Task: estimate the scalar-relativistic r2SCAN result for an isolated neutral Sn–I atom pair (lowest electronic state found, classical scattering by the repulsive part of the potential, Sn striking I at rest, by laboratory energy) (remark: not checked against measurements).
Answer: S$_{n}$(E = 194 eV) 563 eV Å², S$_{n}$(E = 581 eV) 1080 eV Å², S$_{n}$(E = 1935 eV) 2050 eV Å² and S$_{n}$(E = 5806 eV) 3280 eV Å²

Task: estimate the r2SCAN+rVV10//rev-vdW-DF2 result for the loss of one H atom from adsorbed CH$_{3}$C(CH$_{2}$)OH to the Ni(111) surface, leaving CH$_{3}$C(CH)OH* and H* (remark: not checked against measurements).
Answer: reaction energy E$_{rxn}$, non-interacting separate adsorbates -0.15 eV